Calculated properties

formula, case, functional, remark, change in E_ads with respect to the pristine surface (positive = less strongly bound) [eV]
"NH2 on the Ru(10-15) surface at a 2,4-dimethylpentadienyl precoverage of 1.2 nm⁻²", "1.69 nm² cell, dmpd: 2,4-dimethylpentadienyl", optB88-vdW//rev-vdW-DF2, the same calculation in rev-vdW-DF2 missed its lab check on clean surfaces; the clean surface's cell may differ in width, 0.16
HCO on acac-precovered Ir(111) (1.9 acac/nm²), "1.61 nm² cell, acac: acetylacetonate", optB88-vdW//rev-vdW-DF2, the same calculation in rev-vdW-DF2 missed its lab check on clean surfaces; the clean surface's cell may differ in width, -0.04
H2 adsorbed on Mo(321) already carrying 1.8 C6H6 adsorbates per square nanometre, lateral cell area: 1.67 nm², rev-vdW-DF2, this method missed its lab check on clean surfaces; it may split as it lands; the clean surface's cell may differ in width, 0.12
SiH3SiH2 adsorbed on Ni/Si-terminated NiSi(111) precovered with 1.9 Me-amd per nm², "1.54 nm² cell, Me-amd: N,N'-dimethylacetamidinate", optB88-vdW//rev-vdW-DF2, "the same calculation in rev-vdW-DF2 missed its lab check on clean surfaces; the layer rearranges into a higher form than its reference, and a lower one may exist; the search may have missed a lower arrangement of the layer; the clean surface's cell may differ in width", 0.03
H2O on Rh(111) with 1.3 hfac nm⁻² preadsorbed, "1.57 nm² cell, hfac: hexafluoroacetylacetonate", RPBE//rev-vdW-DF2, the same calculation in rev-vdW-DF2 missed its lab check on clean surfaces; the clean surface's cell may differ in width, -0.42